Computed values

At the r2SCAN+rVV10//rev-vdW-DF2 level, CH3C(CH)CH on Si-terminated h-MoSi2(10-11) (remark: the same calculation in rev-vdW-DF2 missed its lab check) shows a formation energy with CH4(g) and H2(g) as reference states of 3.06 eV. At the harmonic transition-state theory on optB88-vdW//rev-vdW-DF2 level, the bond scission of adsorbed CF3C(O)O that gives CF3CO* and O* on iridium (111) (remark: the same calculation in rev-vdW-DF2 missed its lab check on barriers) shows a log10(kf/s⁻¹) at 200 °C of 0.3, a log10(kf/s⁻¹) at 300 °C of 2.4, a log10(kf/s⁻¹) at 400 °C of 4.0 and a log₁₀(k_−1/s⁻¹), reverse step, per site with θ = 1 for each reacting adsorbate, T = 300 °C of 5.1. At the a collision-limit estimate on r2SCAN-D4//PBE0-D3(BJ) level, the gas-phase reaction ZnMe2(NMe3) → ZnMe2 + NMe3 (remark: not checked against measurements) shows a log10 of the upper-bound first-order rate constant (s⁻¹) in the high-pressure limit at 200 °C of 12.8. At the PBE0-D3(BJ)//ωB97X-D3(BJ) level, the gas-phase dissociative electron attachment e⁻ + HfF(NMe2)3 → Hf(NMe2)3 + F⁻ (remark: not checked against measurements) shows a thermochemical threshold at 0 K of 3.69 eV. At the LAK on r2SCAN geometries level, an O atom (bonded to 1 In, 1 Ga and 1 Zn at 1.79 to 2.07 Å) in melt-quenched amorphous InGaZnO4 (quench rate 270 K/ps) (defect-free, melt-quenched sample 1) (remark: such values missed their lab check; a learned potential made the glass) shows a nuclear quadrupole coupling constant C_Q of ¹⁷O of 4.59 MHz. At the optB88-vdW//r2SCAN+rVV10 level, the reaction Si-H* + Ru(dmpd)2 → Si-Ru(dmpd)* + Hdmpd (with further changes of bonds; Ru(dmpd)2 = bis(2,4-dimethylpentadienyl)ruthenium) on Si(100)-(2×1), with one H on each dimer atom (1.18 nm² cell) (remark: r2SCAN+rVV10 missed its lab check on barriers; a lower path may exist; crowded by its periodic images; the saddle may be that of another motion) shows an activation barrier relative to the adsorbed state of 1.20 eV and a transition-state energy relative to the separated reactants of 0.40 eV. According to rev-vdW-DF2, Ru(Me-amd)(CO)2 adsorbed on Ru(10-15) (Me-amd: N,N'-dimethylacetamidinate) has a maximum Ru-C bond length within the adsorbate of 2.02 Å and a maximum C-O bond length within the adsorbate of 1.23 Å. According to ωB97M-V//PBE0-D3(BJ), the gas-phase reaction Sn(nPr)Cl3 → SnCl3 + nPr has a bond dissociation enthalpy at 298 K of 277.6 kJ/mol, a ΔGr at 298 K and 1 bar of 222 kJ/mol, a ΔGr at 500 K and 1 bar of 182 kJ/mol and a ΔGr at 700 K and 1 bar of 142 kJ/mol. According to scalar-relativistic ωB97M-V, a neutral S atom interacting with a neutral Ar atom in vacuum (lowest state found, E(AB) − E(A) − E(B)) (remark: not checked against measurements) has a two-body interaction energy at 0.15 Å separation of 10227.9 eV, a two-body interaction energy at 0.2 Å separation of 5877.1 eV, a two-body interaction energy at 0.25 Å separation of 3718.8 eV, a two-body interaction energy at 0.3 Å separation of 2559.8 eV, a two-body interaction energy at 0.35 Å separation of 1819.6 eV and a two-body interaction energy at 0.4 Å separation of 1290.0 eV. According to scalar-relativistic r2SCAN, a neutral Al atom interacting with a neutral Te atom in vacuum (lowest-energy electronic solution found, interaction potential in units of the bare nucleus–nucleus Coulomb energy) (remark: not checked against measurements) has a screening function φ(0.2 Å) of 0.242, a screening function φ(0.25 Å) of 0.187, a screening function φ(0.3 Å) of 0.149, a screening function φ(0.35 Å) of 0.121, a screening function φ(0.4 Å) of 0.0979 and a screening function φ(0.45 Å) of 0.0797. According to ωB97M-V/SMD//B3LYP-D4, the Si-N bond-breaking step in wet etching of hydrogen-rich nitride or polysilazane by aqueous HF2⁻ (cluster model SiH(NH2)2-NHSiH3) (3 additional explicit H₂O, etchant at 1 mol L⁻¹, associative reaction path) (remark: this method missed its lab check) has an IM3 adduct electronic energy (vs. free reactants) of -64.4 kJ/mol, an Eel(TS4, Si–N cleavage) − Eel(separated reactants) of -48.8 kJ/mol and a ΔEel(separated reactants → product complex) of -126.1 kJ/mol. According to transition-state theory on rev-vdW-DF2//r2SCAN+rVV10, the reaction C4H10O3P* + H2 → BuPO3H2 + H* at a full inhibitor layer of butylphosphonic acid (bound by BuPO3H2 + OH* → PC4H10O3* + H2O; 3.4 per nm²) on a-TiO2 with a surface OH coverage of 4.1 per nm² (cell footprint 1.46 nm², gas pressure set to 10 Pa) (remark: r2SCAN+rVV10 missed its lab check on layers' densities and losses; one patch of a glass that a learned potential made) has an Ea,des of the gaseous product at 250 °C (Arrhenius) of 1.28 eV and a log10[k_des(product) (s⁻¹)] at 250 °C of 8.4. At the ωB97X-D3(BJ) level, gaseous RuS (name: ruthenium monosulfide) shows a zero-point vibrational energy (ZPVE) of 0.033 eV and a harmonic wavenumber (ωe) of 540 cm⁻¹. According to PW6B95-D3(BJ)//ωB97X-D3(BJ), the product-side complex on the gas-phase ligand-exchange pathway from Ti(CH3)Cl3 + BH3 to TiHCl3 + BH2CH3 (singlet state) (remark: not checked against measurements) has a relative enthalpy at 298 K (vs. separated reactants) of -173.9 kJ/mol. At the RPBE on rescaled rev-vdW-DF2 geometries level, F adsorbed on Al/Ni-terminated NiAl(110) (F coverage 1.4 atoms/nm², lowest-energy site) (remark: the same calculation in rev-vdW-DF2 missed its lab check on pure metals; has an imaginary mode, so a lower structure may lie near) shows an adsorption energy (F taken from gaseous HF minus ½ H2, negative if exothermic) of -0.85 eV. According to DFT (LDA), wurtzite GaN with 8.33% B on the cation sublattice ((0001) film, biaxial strain ε = +2%, one quasi-random cation arrangement in a Ga44B4N48 cell) (remark: the same calculation in r2SCAN+rVV10 missed its lab check) has an in-plane optical dielectric constant (perpendicular to c) of 5.82 and a high-frequency dielectric constant parallel to the c axis of 5.83. At the r2SCAN+rVV10 level, an isolated Rh adatom on the bare TiN(100) surface (remark: this method missed its lab check on metal adatoms; the program warned about an electronic state) shows an energy change on adsorbing an isolated atom on the surface (negative if bound) of -3.779 eV. According to ωB97M-V//ωB97X-D3(BJ), the gas-phase dissociation Si(OH)3(OEt)⁺ → Si(OH)3⁺ + OEt (remark: not checked against measurements; a structure keeps a stray imaginary mode) has a ΔE_diss(0 K) of 2.21 eV. According to PBE0-D3(BJ)//ωB97X-D3(BJ), the gas-phase dissociative electron attachment e⁻ + VCl3(SMe) → VCl3 + SMe⁻ (remark: not checked against measurements) has a thermochemical threshold at 0 K of 0.54 eV. According to transition-state theory on r2SCAN+rVV10 (no better than guessing on published processes), the initial uptake of (2,4-dimethylpentadienyl)(ethylcyclopentadienyl)ruthenium with no inhibitor on Ru(0001) (bare) vs. β-Si3N4(0001) (OH: 6.0 nm⁻², NH: 6.0 nm⁻²) (precursor pressure of 10 Pa) (remark: this method missed its lab check on sticking probabilities; first steps on ideal surfaces, not a film's selectivity; the slab has a lower form; this approach missed its lab check on selectivity; uptake on Ru(0001) may be too high) has a log10 of the uptake rate on Ru(0001) over that on hydroxylated Si3N4 at 150 °C of 13.3, a log10 of the uptake rate on Ru(0001) over that on hydroxylated Si3N4 at 250 °C of 10.4 and a log10 of the uptake rate on Ru(0001) over that on hydroxylated Si3N4 at 350 °C of 8.4. According to ωB97X-D3(BJ), the gas-phase reaction Hf(CH3)2Cp2 + Si(O)(OSiH3)2 → Hf(OSi(OSiH3)2(cyclo[CHCHCHCHCH]))(CH3)2Cp (second reactant: a molecular model of a silanone, which is an Si=O; surface modeled: silica) has an internuclear distance R(Hf-C) of the ruptured bond in the reaction product of 3.88 Å, a residual Hf···C Mayer bond order in the product after cleavage of that bond of 0.03, a d(Hf–O) of the new bond in the product of 1.96 Å, a Mayer bond index for the Hf-O bond formed in the product of 0.90, a d(Si–C) of the new bond in the product of 1.88 Å and a Mayer bond index for the Si-C bond formed in the product of 0.97. According to DD-PBE0 on HSE06 geometries, copper on the hafnium site in monoclinic hafnium dioxide (charge 0, spin 1/2, about C1 symmetry, nucleus: Hf with 7 O at 2.04 to 2.25 Å, 3.49 Å from the atom with the most spin) (remark: hardly checked against measurements for such a metal; a lower, rearranged state exists; the isotropic part lacks core polarization) has an isotropic hyperfine coupling constant of ¹⁷⁷Hf of -5.72 MHz and an axial part (A∥ − A_iso)/2 of the ¹⁷⁷Hf hyperfine tensor of 0.36 MHz. At the HSE06-D3(BJ)//r2SCAN+rVV10 with a ωB97M-V cluster correction level, the etch step (*N)2(*NH)SiH + H2O(g) → (*N)2SiH(OH)···*NH2 (H2O adding across the Si-N back bond (to *NH)) on (0001) surface of β-Si3N4 terminated by NH2 (6.0 nm⁻²) and NH (6.0 nm⁻²) (1.50 nm² slab model) (remark: not checked against measurements) shows a reactant adsorption energy (negative if bound) of -0.41 eV and a product energy minus the sum of the isolated reactant energies of 0.50 eV. At the ωB97X-D3(BJ) level, gaseous SnHMe3⁺ (doublet, cation of: hydridotrimethyltin) shows a minimum Hirshfeld spin population on a single methyl ligand of 0.04 and a maximum Hirshfeld spin on an individual methyl ligand of 0.74. At the DLPNO-CCSD(T)/CBS//B3LYP-D4 plus ωB97M-V/SMD solvation level, the aqueous oxidation of the Si-As bond of SiH2(OH)-AsH2 (a cluster model of arsenic-doped silicon) by H2O2 (pathway other than the lowest located, oxidation via two or more elementary steps, 3 additional waters treated explicitly, 1 molar etchant) (remark: this method missed its lab check) shows a free energy of activation ΔG_act (25 °C, max. rise from reactants or any prior minimum) of 110.4 kJ/mol. At the scalar-relativistic r2SCAN level, an isolated pair of neutral O and Ge atoms (lowest electronic state found, relative to the separate atoms) (remark: not checked against measurements) shows a two-body interaction energy at 0.15 Å separation of 8665.6 eV, a two-body interaction energy at 0.2 Å separation of 4935.2 eV, a two-body interaction energy at 0.25 Å separation of 3122.8 eV, a two-body interaction energy at 0.3 Å separation of 2112.8 eV, a two-body interaction energy at 0.35 Å separation of 1431.1 eV and a two-body interaction energy at 0.4 Å separation of 988.3 eV. According to transition-state theory on r2SCAN+rVV10, the reaction Ge-H* + WF6 → Ge-WF5* + HF (ligand exchange on a hydrogen-ended surface) on dimerized Ge(100)-(2×1), θ(H) = 1 ML, one H on every dimer atom (lateral cell area of 1.28 nm²) (remark: not checked against measurements) has a log10 r (r in s⁻¹ per free site), from the gas phase at 1 Torr and 100 °C of -15.3, a log10 r (r in s⁻¹ per free site), from the gas phase at 1 Torr and 200 °C of -11.7, a log10 r (r in s⁻¹ per free site), from the gas phase at 1 Torr and 300 °C of -9.4, a log10 r (r in s⁻¹ per free site), from the gas phase at 1 Torr and 400 °C of -7.7, a common logarithm of the rate constant in s⁻¹ for the adsorbed reactant to cross the barrier at 100 °C of -8.9 and a common logarithm of the rate constant in s⁻¹ for the adsorbed reactant to cross the barrier at 200 °C of -4.5. At the transition-state theory on r2SCAN+rVV10 level, the reaction O-H* + HfCl4 → O-HfCl3* + HCl at a full inhibitor layer of CF3COOH (bound by CF3COOH + OH* → C2O2F3* + H2O; 3.4 per nm²), less one molecule per cell, on amorphous SiO2 with 4.1 OH per nm² (1.45 nm² cell, gas at 10 Pa) (remark: not checked against measurements; one patch of a glass that a learned potential made; the slab has a lower form; with estimated vibrations) shows an Ea(from adsorbed state, 250 °C) in the Arrhenius rate law of 0.59 eV, a log10(A / s⁻¹) for the reaction from the adsorbed state at 250 °C of 13.1, a log10 of the forward rate constant from the adsorbed state (s⁻¹) at 250 °C of 7.5, a common logarithm of the rate coefficient for the reverse process (per second) at 250 °C of 12.1 and a log10 of the reactive sticking probability at 250 °C of -1.1. According to DD-r2SCAN, phosphorus on the germanium site adjacent to boron on the germanium site in zinc-blende GeSi (F-43m) (ordered alloy, ground-state structure in each charge state) (remark: not checked against measurements) has an Ω_rel at q = 0 of -27.0 Å3, a biaxial strain coefficient of the defect formation energy ((001) plane, tensile positive), lowest value over all orientations, charge state 0 of 188 meV/%, a maximum dE_f/dε over defect orientations for biaxial tensile strain in the (001) plane, charge state 0 of 192 meV/%, a dE_f/dε for uniaxial stress ∥ [110] (ε > 0 in tension, q = 0, min. over orientations) of 89 meV/% and a highest slope of formation energy vs. tensile strain among defect orientations, uniaxial stress along [110], charge 0 of 93 meV/%. According to r2SCAN+rVV10, Ga0.75Sc0.25N, layered hexagonal, buckling suppressed by constraint, Al dopant on 50% of cation sites (fully relaxed Al24Sc12Ga12N48 supercell, one special quasi-random structure) has an average QTAIM atomic charge of Al of 2.51 e, an average QTAIM atomic charge of Ga of 1.68 e, an average QTAIM atomic charge of Sc of 1.89 e and an average QTAIM atomic charge of N of -2.15 e. At the HSE06 on r2SCAN+rVV10 geometries level, a 5-layer stack of MoS2 in AbA BcB CbC BaB AbA stacking (sites lettered from the bottom, anions in capitals) (remark: not checked against measurements) shows a calculated bandgap of 1.48 eV. At the RPBE//rev-vdW-DF2 level, the reaction Nb(CH3)3Cl* → Nb(CH3)2Cl* + CH3* on Si-terminated NbSi2(10-12) (remark: this method puts whole depositions too far uphill; the surface itself rearranges) shows a ΔEr (each adsorbed species calculated separately) of -1.39 eV.